First-principles data

At the r2SCAN level, Ca<sub>2</sub>WO<sub>5</sub> (calcium tungsten oxide) (#14) shows a cohesive energy with spin-orbit coupling of 6.19 eV/atom. According to r2SCAN, Hf3CuZn2 (P4/mmm) has a cohesive energy with spin-orbit coupling of 4.33 eV/atom. According to r2SCAN, LuIrZn4 (F-43m) has a cohesive energy with spin-orbit coupling of 3.25 eV/atom. At the r2SCAN+rVV10 level, C<sub>12</sub>H<sub>10</sub>N<sub>2</sub>PtS<sub>2</sub> (#15) shows a cohesive energy with spin-orbit coupling of 5.08 eV/atom. At the r2SCAN level, Rb2MgHf2O6 (R-3) shows a cohesive energy with spin-orbit coupling of 5.95 eV/atom. At the r2SCAN+rVV10 level, Rb<sub>2</sub>OsCl<sub>4</sub>F<sub>2</sub> (#139) shows a cohesive energy with spin-orbit coupling of 3.72 eV/atom. According to r2SCAN, Mg<sub>2</sub>HfZrN<sub>4</sub> (magnesium hafnium zirconium nitride) (#10) has a cohesive energy with spin-orbit coupling of 5.90 eV/atom. At the r2SCAN level, Li<sub>2</sub>WSiN<sub>4</sub> (#82) shows a cohesive energy with spin-orbit coupling of 5.27 eV/atom. At the r2SCAN+rVV10 level, PtS4F (P-1) shows a cohesive energy with spin-orbit coupling of 3.56 eV/atom. At the r2SCAN level, La4Hf3O12 (P-1) shows a cohesive energy with spin-orbit coupling of 7.29 eV/atom. At the r2SCAN level, CaRh2IrC (P4/mmm) shows a cohesive energy with spin-orbit coupling of 5.53 eV/atom. According to r2SCAN, CuPtWO<sub>6</sub> (copper platinum tungsten oxide) (#7) has a cohesive energy with spin-orbit coupling of 5.09 eV/atom.